First-principles data

Q: What does HSE06 + one-dimensional multiphonon theory give for Rh on Si's site in zinc-blende SiGe (F-43m) (an ordered alloy, net spin 1 μB at charge 0 and 0 μB at charge -1) (remark: the same atoms are lower as another defect; from an extrapolated curve; depends on where the coupling is taken; such values missed their lab check badly, and real capture can be far faster)?
A: The direct multiphonon electron capture cross-section at 300 K, charge state 0 is 1.6e-15 cm², the direct multiphonon electron capture cross-section at 150 K, charge state 0 is 1.1e-15 cm², the direct multiphonon electron capture cross-section at 450 K, charge state 0 is 1.6e-15 cm², the direct multiphonon electron capture coefficient at 300 K for the defect in charge state 0 is 3.2e-08 cm³/s and the apparent activation energy for thermally activated electron capture, from σn(T) near 300 K, capture at charge 0 is 0.01 eV.

Q: What does rev-vdW-DF2 give for an antiparallel bilayer of boron phosphide on WS2 in AbA Ba stacking (site order bottom to top, uppercase = anion, coherently strained layers) (remark: not checked against measurements; sensitive to the choice of valence shells)?
A: The spacing of the atomic planes bounding the van der Waals gap is 3.470 Å.

Task: estimate the PBEsol on HSE06 geometries result for a tin–vacancy defect pair (Sn_Ga–V_Zn) in InGaZnO₄ (P2/m) (Ga and Zn ordered in rows, charge 0, spin 1/2, about C1 symmetry, nucleus: Zn with 4 O at 1.96 to 2.01 Å, 4.4 Å from the atom with the most spin) (remark: this charge is never the stable one).
Answer: eQV_zz/h (⁶⁷Zn) 6.09 MHz and spin density integrated over the atom's Voronoi cell 0.009 electrons

Task: estimate the r²SCAN result for the Al-rich antiphase boundary on (1 1 1) with displacement vector 1/2[1 0 0] in fluorite AuAl2.
Answer: excess volume per area (against the perfect crystal with as many atoms) 0.43 Å, d_min(Al-Al) 2.90 Å, shortest Al–Au interatomic distance 2.53 Å and d_min(Au-Au) 4.24 Å

Task: estimate the RPBE//rev-vdW-DF2 result for the reaction AlH(N(CH3)3)* → AlH* + N(CH3)3* on Ru(0001).
Answer: activation energy from the adsorbed reactant 1.30 eV

Task: estimate the HSE06 on r2SCAN geometries result for an O atom (bonded to 3 In and 1 Zn; 2.74 Å from the defect) at interstitial H (charge -1; as H on metal; nearest metals In at 1.9 Å, Zn at 1.9 Å, Zn at 2.4 Å, In at 2.5 Å and Ga at 3.2 Å) in amorphous multicomponent oxide with In, Ga and Zn cations in a mole ratio of 5:1:6 (remark: such values missed their lab check; a learned potential made the glass; usually not the lowest form at this charge).
Answer: ¹⁷O quadrupolar coupling constant C_Q 2.61 MHz

Q: What does B3LYP-D4/C-PCM give for the first intermediate in the aqueous oxidation of the Si-H bond of SiH2F-H by H2O2 (3 further explicit waters, etchant at 1 mol/L, multistep oxidation; at this point: adduct)?
A: The r(Si–H_leaving) is 1.474 Å, the internuclear separation R(Si–O) of the new bond is 2.288 Å and the angle θ between the newly formed bond and the bond to the leaving group (LG) is 83 degrees.

Task: estimate the PBE0-D3(BJ)//ωB97X-D3(BJ) (ωB97X-V for some structures) result for the gas-phase reaction Ru(cymene) + Si(NH2)4 → RuH(NHSi(NH2)3)(cymene) (second reactant: a molecular model of an amino group; surface modeled: silicon nitride; cymene: p-cymene) (remark: not checked against measurements; another of the model's groups binds in the highest saddle, which may lie too low).
Answer: TS enthalpy relative to isolated reactants (triplet surface, T = 298 K) -9.2 kJ/mol

Task: estimate the ωB97X-D3(BJ) result for gaseous IrH⁻ (doublet, anion of: iridium monohydride).
Answer: ZPE 0.140 eV and ωe 2255 1/cm

Task: estimate the B2GP-PLYP-D3(BJ)//ωB97X-D3(BJ) result for gaseous ZnH(NiPr2) (name: (diisopropylamido)hydridozinc) (remark: not checked against measurements; the ion is at best metastable).
Answer: adiabatic electron affinity -0.43 eV and vertical electron detachment energy of the anion 0.61 eV

Q: What does harmonic transition-state theory on rev-vdW-DF2 give for the reaction Al(hfac)I2* → Al(hfac)I* + I* on Al-terminated θ-CuAl2(001) (hfac: hexafluoroacetylacetonate) (remark: this method missed its lab check on barriers; an earlier saddle may be higher)?
A: The log10 kb (s⁻¹ per site, unit coverages) at 300 °C is 10.9 and the log10 of the reactive uptake coefficient per gas-surface collision at T = 300 °C is 0.0.

Task: estimate the r2SCAN on r2SCAN+rVV10 geometries result for WSe₂ (2H polytype, P63/mmc) containing 6.7×10²⁰ Nb atoms per cm³ on 4.17% of its W lattice sites (bulk layered compound, periodic impurities in the neutral charge state, lattice vectors from r2SCAN+rVV10 before doping, SOC off) (remark: the same calculation in HSE06 missed its lab check).
Answer: calculated dopant-induced band-gap change ΔEg between host-derived band edges -0.036 eV

Q: What does ωB97M-V/SMD//B3LYP-D4 with 12 explicit outer waters give for aqueous complex formation ([Mg(H₂O)₆]^2+ + SO₄^2- = [Mg(SO₄)(H₂O)₅] + H₂O) (ligand, in any protonation state: sulfate) (remark: this method missed its lab check; the method's mean absolute error on like measurements is 1.8 log units)?
A: The binding constant expressed as log10 K at 25 °C is 2.5 and the standard reaction Gibbs energy at 25 °C is -14.4 kJ/mol.

Q: What does r2SCAN on r2SCAN+rVV10 geometries give for reacted COS (split into CO (on Ir) and S (on Ir)) on bare (111)-oriented iridium surface (adsorption density 0.98 nm⁻²) (remark: other products may be lower)?
A: The Φ (with adsorbate) is 5.56 eV.

Task: estimate the r2SCAN+rVV10//rev-vdW-DF2 result for the reaction 9 CoSi2(s) + CoCp(CO)2(g) → 10 CoSi(s) + SiO2(s) + 7 SiC(s) + 5/2 H2(g) (remark: this method missed its lab check, putting depositions too far uphill).
Answer: ΔE_rxn (electronic) -10.56 eV, Gibbs free energy change at 200 °C for gaseous reactants and products each at 1 bar -10.84 eV, Gibbs free energy change at 300 °C for gaseous reactants and products each at 1 bar -10.80 eV and Gibbs free energy change at 400 °C for gaseous reactants and products each at 1 bar -10.74 eV

Task: estimate the B2GP-PLYP-D3(BJ)//ωB97X-D3(BJ) result for the gas-phase ion-pair process e⁻ + GeO(OH) → GeO⁺ + OH⁻ + e⁻ (remark: not checked against measurements).
Answer: thermodynamic threshold energy at 0 K 10.63 eV

Task: estimate the HSE06-D3(BJ)//r2SCAN+rVV10 result for the reaction N-H* + MoCp2H2 → N-MoH(C5H5)2* + H2 (MoCp2H2 = bis(cyclopentadienyl)dihydridomolybdenum) on AlN(0001) with 75% of the surface Al atoms bearing NH₂ and 25% bearing NH₃ (1.00 nm² surface unit cell) (remark: r2SCAN+rVV10 missed its lab check on barriers; a higher saddle may lie on the way; the polar slab has an unscreened field).
Answer: ΔE‡ (from the adsorbed state) 3.85 eV and transition-state level, with the zero of energy at the separated reactants 3.11 eV

Task: estimate the r2SCAN+rVV10 result for C_Se substitutional impurity in free-standing monolayer GeSe with a puckered honeycomb lattice (remark: such values missed their lab check).
Answer: E(0/-) - E_VBM 0.91 eV, E_CBM - E(0/-) 0.70 eV, ε(0/-1) vs. vacuum -4.08 eV, E(-/2-) - E_VBM 1.71 eV, E_CBM - E(-/2-) -0.10 eV and ε(-1/-2) vs. vacuum -3.28 eV

Task: estimate the r2SCAN + T-matrix and Boltzmann transport result for antimony on a lattice site (Sb_C) in diamond (C) (charge state +1, free-carrier scattering neglected) (remark: this method missed its lab check on dopants that give free carriers).
Answer: phonon thermal conductivity at 300 K and a defect density of 1 × 10¹⁷ cm⁻³ 2310 W m⁻¹ K⁻¹, phononic thermal conductivity at 300 K with 1 × 10¹⁸ defects per cubic centimeter 2120 W m⁻¹ K⁻¹, phononic thermal conductivity at 300 K with 1 × 10¹⁹ defects per cubic centimetre 1420 W m⁻¹ K⁻¹ and lattice thermal conductivity at 300 K for a defect concentration of 1 × 10²⁰ cm⁻³ 457 W m⁻¹ K⁻¹

Q: What does PBEsol ΔSCF on HSE06 geometries give for an N atom (bonded to 1 H at 1.04 Å, 2 Si at 1.78 to 1.89 Å and 1 Ga at 2.19 Å; 3.2 Å from the defect's centre; 1.5 Å into the amorphous Si3N4 from the interface at the metal face (0001) of Al0.25Ga0.75N) at interstitial H (charge +1; 1.5 Å into the amorphous Si3N4 from the interface at the metal face (0001) of Al0.25Ga0.75N) in a stack of Al₀.₂₅Ga₀.₇₅N capped with Si₃N₄ on its polar surfaces (remark: atoms' shifts narrowly missed their lab check; one small model of the interface)?
A: The N 1s binding energy shift with respect to the same atom without the defect is 0.33 eV, the ΔEB^initial(N 1s) vs. the same atom without the defect is 0.34 eV and the final-state component of the N 1s CLS vs. the same atom in the defect-free cell is -0.01 eV.

Q: What does r2SCAN+rVV10 give for the Al(111)/w-Al₀.₆₇Sc₀.₃₃N(0001)/Al(111) capacitor in short circuit (8 cation planes thick, ordered alloy with zigzag chains of the rarer cation, fcc Al strained to fit the film, abrupt single-domain model, with 1/3 N removed for each outermost cation at its top interface, polarized toward the top interface, planes counted from the interface that the polarization points away from) (remark: not checked against measurements; an electrode reconstructed)?
A: The DOS at the Fermi level in cation layer 1 is 0.030 per eV per cation, the DOS at the Fermi level in cation layer 2 is 0.0043 per eV per cation, the DOS at the Fermi level in cation layer 3 is 0.00070 per eV per cation, the DOS at the Fermi level in cation layer 4 is 0.00028 per eV per cation, the DOS at the Fermi level in cation layer 5 is 0.00090 per eV per cation and the DOS at the Fermi level in cation layer 6 is 0.0031 per eV per cation.

Q: What does RPBE//r2SCAN+rVV10 give for the reaction O(surface) + 1/2 S2(g) → S(surface) + 1/2 O2(g) on rearranged form of bare monoclinic HfO2(001), after replacing 2.8 O per nm² by S (surface unit cell of 1.05 nm²) (remark: not checked against measurements)?
A: The integral reaction energy at this coverage, averaged from zero coverage is 1.50 eV.

Task: estimate the r²SCAN result for the 48 In atoms in amorphous multicomponent oxide with In, Ga and Zn cations in a mole ratio of 4:1:1 (non-defective cell, melt-quench realization 3) (remark: not checked against measurements; a learned potential made the glass).
Answer: standard deviation of the initial-state In 1s core-level shift across atoms 0.24 eV, minimum initial-state In 1s binding energy shift relative to the mean -0.52 eV and maximum initial-state In 1s binding-energy shift relative to the mean over these atoms 0.55 eV

Q: What does r2SCAN+rVV10//rev-vdW-DF2 give for CH₃CNCH₃(ads) → CH₃CNCH₂(ads) + H(ads) on RhAl(110) with mixed Al/Rh termination (remark: not checked against measurements)?
A: The reaction energy for separately adsorbed reactants and products is 0.67 eV.